r2SCAN+rVV10 predicts that BaCsO4Ta [P4/nmm] has a density of 7.20 g/cm³, an energy above competing phases of 7 meV/atom and a cohesive energy of 6.26 eV/atom.
r²SCAN predicts that Al5Er6NiO18 [P-1] has a shear modulus of 116 GPa and a Young's modulus of 295 GPa.